{"formula": "GaCo3Fe2", "sg": "P-3m1", "case": "(10-10) surface plane, d_slab = 6.9 Å", "xc": "HSE06", "electronic density of states near the Fermi level (within about 0.2 eV) [states/eV per atom]": 0.162, "max. atomic spin moment ms [μB]": 3.433}
{"formula": "InAu4", "sg": "C2/m", "case": "neutral indium vacancy, 30 atoms/cell", "xc": "HSE06", "electronic density of states near the Fermi level (within about 0.4 eV) [states/eV per atom]": 0.266}
{"formula": "La3Pd2NiSn3", "sg": "P-62m", "xc": "SevenNet-0 (machine-learned potential)", "lowest optical phonon frequency at Γ (imaginary shown as negative) [cm-1]": 57.33}
{"formula": "SnCuNb", "sg": "Pnma", "xc": "PBEsol", "atomic volume [Å3/atom]": 16.8}
{"formula": "CoMgAs", "sg": "Pnma", "case": "(110) surface plane, d_slab = 10.1 Å", "xc": "LDA", "remark": "doubtful: it includes the strain energy of another functional's geometry", "surface energy σ [J/m2]": 1.80}
{"formula": "Ag2O3", "sg": "Fdd2", "case": "chromium at the silver position, 1 in every 12 substituted", "xc": "r2SCAN", "remark": "doubtful", "energy of substitution [eV]": -4.90}
{"formula": "GaIn2P2As", "sg": "P-3m1", "case": "(11-20) surface plane, d_slab = 9.5 Å", "xc": "AM05", "electronic density of states near the Fermi level (within about 0.2 eV) [states/eV per atom]": 0.348}
{"formula": "GaNb6Ge", "sg": "Pm-3", "xc": "MS2", "electronic density of states near the Fermi level (within about 0.4 eV) [states/eV per atom]": 1.150}